r²SCAN+D4 run on orthorhombic ordered ZnSe₀.₇₅Te₀.₂₅ (space group Amm2, No. 38), Sb atom occupying a Te lattice site (Sb(Te)), site fraction 1/4 (remark: doubtful) finished: substitution energy E_sub = 1.74 eV
r²SCAN+rVV10 run on Mo2STe3 (space group P-6m2), W substituting for Mo (site 1 of 3), 1 in 12 finished: substitution energy E_sub = 0.25 eV
MACE-MPA-0 (machine-learned potential) run on tetragonal CaHfPd₆ (space group P4/mmm, No. 123), Na atom occupying a Ca lattice site (Na(Ca)), site fraction 1/4 finished: substitution energy E_sub = 1.93 eV
HSE06 run on TaW3N4 (space group Pmm2), Mo substituting for W (site 2 of 3), 1 in 12 (remark: doubtful: the cell isn't fully relaxed) finished: substitution energy E_sub = -0.61 eV